Formula  Symmetry  Theory  Atomic volume [A^3/atom]
Sr5Ga2  C2/c  PET-OMAD-S (machine-learned potential)  38.7
FeIr2  P-3m1  PBEsol  13.2